At the r2SCAN shifted to the HSE06 gap+SOC level, Zr2Ru3Bi2 in R3m shows a RI (long-wavelength limit) of 5.07, a high-frequency dielectric constant of 25.7, a n at 589 nm of 4.61, a birefringence in the long-wavelength limit of 0.107, a Δn at 589 nm of 0.315 and a direct-transition absorption onset at α = 1 × 10⁴ cm⁻¹ of 0.78 eV.